DFT results

## trippkeite CuAs2O4
BLYP results
remark: it relaxed far from the starting structure; the highest polar mode's
TO phonon at Γ: 695 cm⁻¹

## thiospinel ZnCr2S4
HSE results
remark: the highest polar mode's
TO phonon at Γ: 382 cm⁻¹

## diamond (C)
r2SCANh results
TO phonon at Γ: 1351 cm⁻¹
LO phonon at Γ: 1351 cm⁻¹
experimental value: zone-centre TO phonon = 1332 cm⁻¹ (diamond, first-order Raman shift), zone-centre LO phonon = 1332.5 cm⁻¹ (diamond, TO and LO equal, Raman)

## cubic SrTiO3 (Pm-3m, #221)
r²SCAN results
remark: the highest polar mode's
TO phonon at Γ: 536 cm⁻¹

## cubic SrCl2
PBE0 results
TO phonon at Γ: 133 cm⁻¹
experimental value: zone-centre TO phonon = 148 cm⁻¹ (fluorite, 298 K)

## rock-salt NaCl (Fm-3m)
r2SCAN-L results
TO phonon at Γ: 177 cm⁻¹
experimental value: zone-centre TO phonon = 164 cm⁻¹ (approximate, single infrared absorption band)

## rock-salt SrSe (Fm-3m)
PET-OMat, harmonic, on a structure that the potential relaxed and DFT didn't results
TO phonon at Γ: 127 cm⁻¹
experimental value: zone-centre TO phonon = 141 cm⁻¹

## B1 RbF
HSEsol results
TO phonon at Γ: 152 cm⁻¹
experimental value: zone-centre TO phonon = 156 cm⁻¹ (infrared reflectivity oscillator fit)

## NdVO4 (I41/amd)
PBE+U results
remark: the highest polar mode's
TO phonon at Γ: 778 cm⁻¹

## cubic ZrO2 (Fm-3m)
vdW-DF2 results
TO phonon at Γ: 206 cm⁻¹
experimental value: zone-centre TO phonon = 354 cm⁻¹ (fluorite)

## monoclinic LaVO4
HSEsol results
remark: the highest polar mode's
TO phonon at Γ: 923 cm⁻¹

## Ba2CuTeO6 (C2/m)
r2SCAN+rVV10 results
remark: the highest polar mode's
TO phonon at Γ: 706 cm⁻¹

## fluorite CaF2
MS2 results
TO phonon at Γ: 254 cm⁻¹
experimental value: zone-centre TO phonon = 261 cm⁻¹ (cubic, 298 K)

## tetragonal Na3PS4 (P-421c)
r²SCAN results
remark: the highest polar mode's
TO phonon at Γ: 556 cm⁻¹

## matlockite-type BiOCl
revPBE+D3 results
remark: the highest polar mode's
TO phonon at Γ: 466 cm⁻¹

## zinc-blende GaP (F-43m, #216)
rev-vdW-DF2 results
TO phonon at Γ: 349 cm⁻¹
experimental value: zone-centre TO phonon = 366 cm⁻¹ (table mostly at 300 K)